Calculated properties

Within Boltzmann equation in PBEsol, Ca$_3$Ga$_2$Ge$_2$SiO$_{12}$ (I4$_1$/acd, no. 142) (temperature: 300) is found to have a mean width of the phonons, as a share of their frequency, at 300 K by the Boltzmann equation in PBEsol of 1.38 % and a share of the lattice thermal conductivity that is tunnelling between modes at 300 K by the Boltzmann equation in PBEsol of 12.54 %. Within Boltzmann equation in PBEsol, CdWN$_2$ (P6$_3$/mmc, no. 194) (temperature: 300, grain: 50) is found to have a mean width of the phonons, as a share of their frequency, at 300 K by the Boltzmann equation in PBEsol of 0.53 % and a share of the lattice thermal conductivity that is tunnelling between modes at 300 K by the Boltzmann equation in PBEsol of 0.24 %. Within Boltzmann equation in PBEsol, CaMnSiO$_4$ (Pnma, no. 62) (temperature: 300) is found to have a mean width of the phonons, as a share of their frequency, at 300 K by the Boltzmann equation in PBEsol of 3.91 % and a share of the lattice thermal conductivity that is tunnelling between modes at 300 K by the Boltzmann equation in PBEsol of 15.83 %. Within Boltzmann equation in PBEsol, GdScO$_3$ (Pnma, no. 62) (temperature: 300, grain: 20) is found to have a mean width of the phonons, as a share of their frequency, at 300 K by the Boltzmann equation in PBEsol of 3.46 % and a share of the lattice thermal conductivity that is tunnelling between modes at 300 K by the Boltzmann equation in PBEsol of 14.26 %. Within Boltzmann equation in PBEsol, HgSnAs$_2$ (I$\bar{4}$2d, no. 122) (temperature: 300, grain: 20) is found to have a mean width of the phonons, as a share of their frequency, at 300 K by the Boltzmann equation in PBEsol of 2.00 % and a share of the lattice thermal conductivity that is tunnelling between modes at 300 K by the Boltzmann equation in PBEsol of 5.35 %. Cu2HgSnSeS3 (No. 8) (temperature: 300) was studied in Boltzmann equation in PBEsol, where its mean width of the phonons, as a share of their frequency, at 300 K by the Boltzmann equation in PBEsol equals 3.13 % and its share of the lattice thermal conductivity that is tunnelling between modes at 300 K by the Boltzmann equation in PBEsol equals 3.86 %. Ca$_2$NiTeO$_6$ (P2$_1$/c, no. 14) (temperature: 300) was studied in Boltzmann equation in PBEsol, where its mean width of the phonons, as a share of their frequency, at 300 K by the Boltzmann equation in PBEsol equals 2.29 % and its share of the lattice thermal conductivity that is tunnelling between modes at 300 K by the Boltzmann equation in PBEsol equals 10.50 %. LiSmS$_2$ (R$\bar{3}$m, no. 166) (temperature: 300) was studied in Boltzmann equation in PBEsol, where its mean width of the phonons, as a share of their frequency, at 300 K by the Boltzmann equation in PBEsol equals 10.00 %. Within Boltzmann equation in PBEsol, BaLaSmCuO5 (Cmmm) (temperature: 300) is found to have a mean width of the phonons, as a share of their frequency, at 300 K by the Boltzmann equation in PBEsol of 3.40 % and a share of the lattice thermal conductivity that is tunnelling between modes at 300 K by the Boltzmann equation in PBEsol of 16.94 %. Bi$_2$Ge$_3$O$_9$ (P6$_3$/m, no. 176) (temperature: 300) was studied in Boltzmann equation in PBEsol, where its mean width of the phonons, as a share of their frequency, at 300 K by the Boltzmann equation in PBEsol equals 11.65 %. Within Boltzmann equation in PBEsol, Ca2Ga4Si5O18 (Cccm) (temperature: 300) is found to have a mean width of the phonons, as a share of their frequency, at 300 K by the Boltzmann equation in PBEsol of 2.64 % and a share of the lattice thermal conductivity that is tunnelling between modes at 300 K by the Boltzmann equation in PBEsol of 23.36 %. Sc$_3$CrO$_6$ (R$\bar{3}$, no. 148) (temperature: 300, grain: 20) was studied in Boltzmann equation in PBEsol, where its mean width of the phonons, as a share of their frequency, at 300 K by the Boltzmann equation in PBEsol equals 0.99 % and its share of the lattice thermal conductivity that is tunnelling between modes at 300 K by the Boltzmann equation in PBEsol equals 4.08 %.